First-principles data

PdNiTe4 (P2/m, monoclinic), +6.75% shear strain between [001] and [010] by HSE06+D3(BJ) => lowest optical phonon at the zone centre (negative if imaginary) 79.45 cm⁻¹